Calculated properties

1. nitrogen vacancy near the a-Al$_2$O$_3$/a-Si$_3$N$_4$ interface, 1.2 Å into the amorphous Si3N4 from interface 2, at a site bonded to 3 Si: hybrid DFT (HSE06) (remark: one site in one model; a metastable level; the defect moves or rebonds away from this site; this method missed its lab check) (+1/0) charge transition level above the a-Si$_3$N$_4$ VBM 2.46 eV, E$_C$ − E$_t$ (+1/0, a-Si$_3$N$_4$) 1.99 eV, (+1/0) charge transition level above the a-Al$_2$O$_3$ VBM 4.59 eV, E$_C$ − E$_t$ (+1/0, a-Al$_2$O$_3$) 0.84 eV, (0/-1) charge transition level above the a-Si$_3$N$_4$ VBM 2.16 eV, E$_C$ − E$_t$ (0/-1, a-Si$_3$N$_4$) 2.29 eV
2. W substituting for Si near the interface of SiO$_2$ on Si$_3$N$_4$, 1.2 Å into the amorphous SiO2 from interface 2, at a site bonded to 1 N + 3 O: HISS (remark: one site in one model; one charge is only metastable; the same calculation in HSE06 missed its lab check) (+2/+1) charge transition level above the a-Si$_3$N$_4$ VBM -0.23 eV